crystal	space group	case	theory	remark	highest optical phonon frequency at Γ [cm-1]
Hf2TiSe3Te3	P3m1	-	rVV10	without LO-TO splitting	246
Ga3Al2P3As2	R3m	-	r²SCAN	without LO-TO splitting	454
Ru3CuAl4	Pmmm	-	MACE-MPA-0 (machine-learned potential)	without LO-TO splitting	372
HfZrB4	P6/mmm	-	HSE	without LO-TO splitting	827
CaLa2Te3	P-3m1	-	PET-OMat-S (machine-learned potential)	without LO-TO splitting	160
CaMgAsCl	R-3m	-	MACE-MPA-0+D3(BJ) (machine-learned potential)	without LO-TO splitting	293
Ge2STe3	Cm	+1.6% (001) biaxial strain, out-of-plane dimension fixed	rVV10	doubtful: a control may not isolate what it is meant to, or may not be quite as described; without LO-TO splitting	338
BaSrZn4	P6/mmm	-	PET-OMat-S (machine-learned potential)	without LO-TO splitting	138
PbZnSnTe3	Imm2	using the PbCdSnTe3 cell parameters	GGA-PBEsol	without LO-TO splitting	116
InAl3Sb4	Pmm2	-	HISS	without LO-TO splitting	343
In4BiSb3	P-43m	under uniaxial strain of +0.8% in the [001] direction	GGA-PBEsol	without LO-TO splitting	167
PdSi (palladium monosilicide)	P4/nmm	-	DFT-LDA	without LO-TO splitting	364
W	P6/mmm	-	r²SCAN	without LO-TO splitting	173
Mg2GaSi	Amm2	-2.25% uniaxial strain along [100], other dimensions held	SevenNet-l3i5 (machine-learned potential)	without LO-TO splitting	298
VPt3	Pm-3m	+2% uniaxial strain along [111]	MEAM (force field)	without LO-TO splitting	262
CdZn3Se2Te2	R3m	+2.25% [11-20] uniaxial strain, lateral dimensions fixed	Stillinger-Weber (force field)	without LO-TO splitting	303